First-principles data

formula; symmetry; theory; remark; excess enthalpy over a mechanical mixture of R-3m Ni3Cu and R-3m Co3Cu [meV atom⁻¹]
CuNiCo2; C2/m, no. 12; LAK; doubtful: it includes the strain energy of another functional's geometry; 18.43